- β-Y2Si2O7 in C2/m: r2SCAN+U, at the ground state's structure estimated depth of Ce³⁺'s 5d level below the conduction band 0.69 eV
- Ba15 Gd1 Mg1 O40 Sc15 in P1: HSE06 hybrid DFT calculated band gap 4.2 eV